First-principles data

Crystal, Space group, Case, Functional, Remark, Result
InGaZnO4 in a low-density amorphous state at 5.24 g/cm³, -, "O atom (bonded to 2 In, 1 Ga and 1 Zn; 3.24 Å from the defect) at an O vacancy (charge 0; the missing O was bonded to 2 In and 1 Ga; nearest metals In at 1.7 Å, In at 1.8 Å, Ga at 2.2 Å, Ga at 2.9 Å and In at 3.4 Å)", r2SCAN, such values missed their lab check; a learned potential made the glass, oxygen-17 quadrupolar coupling C_Q -1.74 MHz; quadrupolar asymmetry 0.51
cubic InP, F-43m, "point defect V_In, charge 0, spin 1/2, about Cs symmetry, nucleus: P with 4 In at 2.55 to 2.59 Å, 2.59 Å from the atom with the most spin", HSE06, "a lower, rearranged state exists; the state is in doubt", integrated spin magnetization in the atom's Voronoi volume 0.063 electrons; s-orbital spin population in the atom's PAW sphere 0.008 electrons; spin-up minus spin-down p occupation in the atom's PAW sphere 0.027 electrons; d contribution to the site's PAW-sphere spin magnetisation 0.001 electrons
bond scission CH3OH(a) → CH2OH(a) + H(a) on Ru(10-15) with an ethylbenzene adlayer of 1.8 molecules/nm², -, "1.69 nm² cell, PhEt: ethylbenzene", rev-vdW-DF2, this method missed its lab check on clean surfaces' barriers; any barrier to entering the layer is left out, ETS − E(gas-phase reactant) -0.16 eV
monoclinic HfO2, P2_1/c, "point defect C_O, at the O site with 4 Hf neighbors (average distance 2.20 Å), spin moment 1 μB in the -1 charge state and 0 μB in the -2 charge state", DD-r2SCAN, one charge is never the lowest (negative U); such values missed their lab check, 0 K emission peak width (FWHM) for capture of a CBM electron by the -1 charge state 0.51 eV
clean (2 × 1) Si(001) surface, -, "band of the rock of SiH2 bonded to Si (mixed with the wag of SiH2 bonded to Si; one mode per cell) at the reacting site after the step Si2H6(g) → Si2H5* + H* (at the two atoms of one dimer (bare Si and bare Si)), cell covering 2.4 square nanometres", r2SCAN+rVV10, "not checked against measurements; this method's intensities are noisy on Si and Ge, and weak ones by twofold or more; the product may have lower forms", infrared intensity per cell for polarization perpendicular to the surface 15 km/mol
parkerite-type Bi2Ni3S2, -, "structure relaxed with r2SCAN, axes chosen so that a > b > c", LAK, -, mean Fermi velocity vF 6.35 ×10⁵ m/s
monoclinic (P21/c) Hf0.5Zr0.5O2 with Al on 6.25% of the cation sites and compensating vacancies on 1.56% of the O sites, -, "clamped to the polar phase's (001) plane at 0% biaxial strain, in its own lowest orientation, one quasi-random Hf15Zr15Al2O63 cell", r2SCAN+rVV10, -, calculated density 7.755 g/cm^3; effective polar vibrational mode frequency 348 1/cm
monoclinic ZrO2, -, "point defect Co_Zr, energetically preferred configuration in each charge state", DD-r2SCAN, the supercell may bias an open shell's anisotropy; not checked against measurements, "rate of change of the formation energy with equibiaxial tensile strain in (001), charge -1, Fermi level at the top of the valence band 82 meV/%; rate of change of formation energy with axial tensile strain, stress applied along [100] only, charge -1, electron chemical potential at the valence band maximum -14 meV/%"
a-Ga-Zn-O (cation ratio Ga:Zn = 2:1), -, "O atom (bonded to 2 Ga and 2 Zn; 3.61 Å from the defect) at an O vacancy holding one H (charge -1; as H on metal; the missing O was bonded to 3 Ga; nearest metals Ga at 1.9 Å, Ga at 1.9 Å, Ga at 2.3 Å, Zn at 3.2 Å and Ga at 3.3 Å)", r2SCAN, "not checked against measurements; a learned potential made the glass; metals trap two of the electrons, and in HSE06 such forms are almost never as stable as charge +1; without the cell's charged background, about 0.2 eV higher per unit of positive charge; with the core hole its sign may differ", "ΔEB(O 1s, initial state) with respect to the pristine-film O average 0.17 eV; change in the atom's initial-state O 1s binding energy on introducing the defect 0.31 eV"
gas-phase dissociation GeH3Ph⁺ → GeH2Ph + H⁺, -, -, ωB97M-V//ωB97X-D3(BJ), not checked against measurements, 0 K dissociation energy 8.04 eV
formation of surface-bound Al(Me-amd) and CH3CH(CH2)CH3 species from adsorbed Al(CH3CH(CH2)CH3)(Me-amd) on the Al/Sc-terminated Al3Sc(111) facet, -, "Me-amd: N,N'-dimethylacetamidinate", rev-vdW-DF2, this method puts whole depositions too far uphill, ΔE of reaction with adsorbates at infinite separation 0.46 eV
Cl* on clean TaC(100), -, surface coverage 0.78 /nm², r2SCAN+rVV10, -, deformation energy of the surface 0.47 eV; adsorbate-surface interaction energy relative to the deformed fragments -4.52 eV; nonlocal dispersion contribution to the adsorption energy -0.12 eV; ΔE_ZPE on adsorption 0.03 eV; ω_max of the adsorbate (harmonic) 302 1/cm
wurtzite Al0.67Sc0.33N co-doped with Be on 2.08% of cation sites and O on 2.08% of anion sites, -, "fully relaxed, single Al31Sc16BeN47O SQS", LDA, -, basal-plane static dielectric constant at fixed strain 9.81; static k value along c at fixed strain 14.03
CH2CH* dissociation to CH2* + CH* on Si-terminated TiSi2 (C54) (111), -, -, harmonic transition-state theory on rev-vdW-DF2, this method missed its lab check on barriers, log10(kf/s⁻¹) at 200 °C 2.4; log10(kf/s⁻¹) at 300 °C 4.3; log10(kf/s⁻¹) at 400 °C 5.6; base-10 logarithm of the per-site reverse rate constant in s⁻¹ at 300 °C and unit coverages 5.4
gaseous SiH3OO, -, name: silylperoxyl radical, ωB97M-V//ωB97X-D3(BJ), the ion is at best metastable, energy change of the cation on relaxation from the neutral geometry -1.13 eV
(101) surface of α-cristobalite SiO2 with a single-silanol density of 4.9 nm⁻², -, "surface O atom (bonded to Si, and to Hf of the adsorbate; 0.3 Å below the adsorbate-free surface's top heavy atom) beside the adsorbed product of the step O-HfI3* + H2S → O-HfI2(SH)* + HI (earlier: HfI4 binds at O-H and loses I as HI), at a coverage of 0.61/nm²", HSE06 ΔSCF on r2SCAN+rVV10 geometries, "its lab check passed, but had no case like this; the product may have lower forms", BE(O 1s) relative to E_vac of the surface prior to adsorption (single-line experimental calibration) 537.08 eV; binding energy offset of the oxygen 1s photoemission peak from the substrate's own peak -0.87 eV
bare TiN(100), -, "RuO4 adsorbed on a full inhibitor layer of butanethiol (bound by BuSH → C4H9S* + ½ H2; 5.6 per nm²), less one molecule per cell,, 1.78 nm² cell, gas at 10 Pa", transition-state theory on rev-vdW-DF2//r2SCAN+rVV10, "not checked against measurements; its electronic state is in doubt; the adsorbed precursor is ionized, so this holds only at about one per cell; the reference layer relaxed to a lower form; with estimated vibrations", "log10 of the equilibrium fractional coverage by the intact molecule at 250 °C, ignoring reactions -5.6"
precursor complex in the gas-phase ligand metathesis of MoF6 with AlI3 giving MoF5I and AlFI2, -, S = 0, PBE0-D3(BJ)//ωB97X-D3(BJ), not checked against measurements, ΔH(298 K) relative to separated reactants -35.9 kJ mol⁻¹
gaseous RuF3, -, name: ruthenium trifluoride, PBE0-D3(BJ)//ωB97X-D3(BJ), -, relative electronic energy of the doublet state (quartet = 0) 0.51 eV
untwisted (0°) GaSe bilayer with AbbA BccB interlayer registry, -, "anions in capital letters, lowest plane first, field D/ε0 applied along the stacking axis, positive bottom to top, atoms not allowed to move, steps give the vacuum over the slab relative to that under it, omitting the drop the field alone would produce", r2SCAN+rVV10, not checked against measurements, "electrostatic potential difference at -2 V/nm (above minus below, excluding the applied field's own drop) -2678.9 mV; electrostatic potential difference at -1 V/nm (above minus below, excluding the applied field's own drop) -1348.0 mV; electrostatic potential difference at -0.4 V/nm (above minus below, excluding the applied field's own drop) -549.9 mV; electrostatic potential difference at 0 V/nm (above minus below, excluding the applied field's own drop) -17.7 mV; electrostatic potential difference at 0.4 V/nm (above minus below, excluding the applied field's own drop) 514.5 mV; electrostatic potential difference at 1 V/nm (above minus below, excluding the applied field's own drop) 1312.7 mV"
SiH3Cl adsorbed on the Si-terminated (112) surface of tetragonal WSi2, -, -, detailed balance with unit sticking on rev-vdW-DF2, this method missed its lab check on binding energies, log10(k_des/s⁻¹) at 200 °C 11.9; log10(k_des/s⁻¹) at 300 °C 12.3; log10(k_des/s⁻¹) at 400 °C 12.6
metal-ferroelectric-metal stack of (001)-oriented P4mm BaTiO3 and Ag(001) electrodes at zero bias, -, "16 cation planes thick, ending in TiO2 below and BaO above, fcc Ag strained to fit the film, abrupt single-domain model, polarized toward the top interface, planes counted from the interface that the polarization points away from", r2SCAN+rVV10, not checked against measurements, mean net Bader charge on the cations of cation layer 7 2.29 e; mean net Bader charge on the cations of cation layer 8 1.56 e; mean net Bader charge on the cations of cation layer 9 2.29 e; mean net Bader charge on the cations of cation layer 10 1.56 e; mean net Bader charge on the cations of cation layer 11 2.29 e; mean net Bader charge on the cations of cation layer 12 1.56 e
gaseous P(vinyl)2⁺, -, "singlet, cation of: divinylphosphorus", ωB97X-D3(BJ), -, r(P-C) (center to ligand) 1.741 angstrom; θ_C-P-C 104 degrees
cubic Sc2O3, Ia-3, "Cu_i diffusion, path: the lowest for long-range travel, charge +1", PBEsol, a rival form or path lies close; not checked against measurements, "lowest principal value of the migration dipole tensor, P_saddle − ⟨P_ground⟩ with the ground state averaged over its orientations (positive when it dilates the lattice) -4.6 eV; intermediate principal value of the saddle-point elastic dipole tensor relative to the orientation-averaged ground state (positive = expansive) 2.6 eV; max. principal value of the migration dipole tensor, transition state minus orientational average of the ground state (> 0 for expansion) 3.9 eV"
zinc blende BP, -, "point defect Ni_i, dopant-favourable growth limit, μ_Ni − μ_Ni(elemental) = -0.43 eV", r2SCAN with HSE06 band edges, a lower state may be missing; not checked against measurements, formation energy in the 0 charge state with the Fermi level at the valence band maximum 3.23 eV; formation energy with the Fermi level at midgap 3.23 eV
gas-phase reaction Sb(OEt)3 + HF → SbF(OEt)2 + EtOH, -, -, PBE0-D3(BJ), -, modulus of the imaginary harmonic frequency of the transition structure 291 1/cm; TS F-H bond distance (cleaving bond) 1.246 angstrom; TS Sb-O bond distance (cleaving bond) 2.144 angstrom; transition-state O-H bond length (bond being formed) 1.109 angstrom; transition-state Sb-F bond length (bond being formed) 2.374 angstrom
2H-WS2 (space group P63/mmc) with P replacing 1.56% of the S atoms (5.7×10²⁰ cm⁻³), -, "bulk layered material, ordered neutral dopants, lattice constants fixed at pristine r2SCAN+rVV10 values, SOC neglected", LAK on r2SCAN+rVV10 geometries, not checked against measurements, hole–dopant scattering potential (rms matrix element × cell volume) for states 0.57 Å⁻¹ apart and 0.52 eV from the band edge 110 eV Å³
unpassivated a-Al2O3 slab without adsorbates, -, "reaction MoF6 → MoF5* + F*, cell footprint 1.11 nm²", HSE06-D3(BJ)//r2SCAN+rVV10, r2SCAN+rVV10 missed its lab check on barriers; a higher saddle may lie on the way; one patch of a glass that a learned potential made; the adsorbed molecule has a nearly broken bond, energy barrier with respect to the adsorbed state 0.13 eV
(0001) face of beta-Si3N4 bearing 6.0 OH and 6.0 NH species per square nanometre, -, "surface N atom (bonded to 2 H and 2 Si; donating 2 H bonds to O; 1.3 Å below the adsorbate-free surface's top heavy atom) beside intact adsorbed HfCl4, at a coverage of 0.67/nm²", HSE06 ΔSCF on r2SCAN+rVV10 geometries, "its lab check passed, but had no case like this; the surface is metastable, as it has a lower form; a bond of the surface opens", BE(N 1s) relative to E_vac of the surface prior to adsorption (single-line experimental calibration) 405.95 eV; binding energy offset of the nitrogen 1s photoemission peak from the substrate's own peak 3.05 eV
"H-covered Ge(001)-2×1, with its top layer of Si", -, "reaction H* + H* → H2(g) (recombinative desorption) at the two atoms of one dimer (Si-H and Si-H), cell cross-section 2.56 nm² parallel to the surface", r2SCAN+rVV10, not checked against measurements, "net reaction energy to the desorbed, separated products 2.15 eV; reaction energy to the adsorbed products, before desorption 2.11 eV; desorption energy E_des (gaseous product) 0.04 eV"
gaseous ZrCp(NMe2)2, -, name: (cyclopentadienyl)bis(dimethylamido)zirconium, ωB97X-D3(BJ), -, Hirshfeld charge on Zr 0.43 e; charge on the Cp moiety from Hirshfeld population analysis -0.08 e; minimum Hirshfeld charge of any NMe2 ligand -0.19 e; highest Hirshfeld charge on an NMe2 ligand -0.16 e; unpaired spin population on zirconium from Hirshfeld analysis 0.84; Hirshfeld α − β electron population of the cyclopentadienyl ligand 0.11
gas-phase reaction AlMe(NH2)2 → Al(NH2)2 + Me, -, -, ωB97M(2)//PBE0-D3(BJ), not checked against measurements, bond-breaking enthalpy at 298 K 358.8 kJ mol⁻¹